Calculated properties

DFT-r2SCAN run on NbMnCo2 intermetallic (P4/mmm) finished: ΔEf = -0.17 eV/atom